1. Sc3PtZn2 (P-3m1): DFT (r2SCAN) magnetic moment per atom 0.00 Bohr magnetons per atom
2. AsTe (Fm-3m): r²SCANh formation energy from the elements 0.20 eV/atom
3. Y5UN6 (C2/m): DFT-PBEsol mass per unit volume 7.52 g/cm³, formation energy ΔE_cp relative to the most competing phases -16 meV per atom, DOS at E_F 0.46 per eV per atom
4. TiW17Se36 (P-6m2): HSE06+D3 mass per unit volume 9.78 g/cm³, formation energy ΔE_cp relative to the most competing phases 24 meV per atom
5. LaHf27Zr26N54 (P-1): DFT (r2SCAN) formation energy from the elements -1.90 eV/atom
6. CaIn2P2 (P63/mmc): a fit to the RPA's screening (on r²SCAN's bands) range-separation parameter of the model dielectric function 1.20 Å⁻¹
7. Gd3ScO6 (Cmc21): DFT (r2SCAN) volume per atom 14.1 Å³ per atom
8. CaAsI(001) surface (P21/m): DFT (r2SCAN) ionisation energy 4.62 eV
9. Mg4VO5 (C2/m): r²SCAN+rVV10 electron effective mass 0.39 mₑ
10. ErAsTe(102) surface (Pnma): r²SCAN+rVV10 (remark: may be polar) surface energy per unit area 0.92 J/m^2
11. Cu2GeTeS2 (Cc), elements: metals: DFT (r2SCAN) lowest E_f (antisite pair) 1.17 eV
12. SrHf3N4 (P63/mmc): DFT (r2SCAN) volume per atom 12.8 Å³ per atom
13. NdBiO2Br2 (P4mm): r²SCAN+D4 incompressibility 41 GPa
14. Pb5Zr2Ti3O15 (Pmm2): DFT (r2SCAN) magnetic moment per atom 0.00 Bohr magnetons per atom
15. CuAu-type In0.5Ga0.5As: hybrid DFT (HSE06) calculated electronic band gap 0.63 eV [experiment: In0.5Ga0.5As (alloy): band gap 0.8 eV (polycrystal, 100 K, direct, n = 5e16 to 2.5e18 cm-3, photoconductivity)]
16. MgCdSn2P4 (I-4): r²SCAN+rVV10 magnetic moment per atom 0.00 Bohr magnetons per atom
17. beta-FeB, double counting: fixed, kelvin: 600: r²SCAN+DMFT at 600 K with a fixed double counting magnetic-ion PDOS normalized to the total DOS at the poorer DMFT gap edge (0 when the gap is absent or determined by a wide band) 0.00 %
18. LaRh2Sn4(100) surface (Pnma): RPBE adsorption energy of CO calculated with the RPBE functional -1.022 eV
19. Sr7Os4O19 (C2/m): DFT (r2SCAN) volume per atom 13.0 Å³ per atom
20. Y2ScN3 (P-3m1): DD-RSH-CAM with spin-orbit coupling calculated minimum direct energy gap less the fundamental gap with the dielectric-dependent range-separated hybrid DD-RSH-CAM 0.62 eV
21. brownmillerite Ca2Al2O5(411) surface: DFT (r2SCAN) (remark: may be polar) surface energy per unit area 1.66 J/m^2
22. Ba3MoN3 (R-3): DFT (r2SCAN) (remark: the magnetic order is undecided) magnetic moment per atom 0.04 Bohr magnetons per atom
23. In2SnO5(110) surface (Cmcm): DFT (r2SCAN) ionisation energy 6.74 eV
24. ThFe2Ge2 (I4/mmm): DFT (r2SCAN) formation energy from the elements -0.43 eV/atom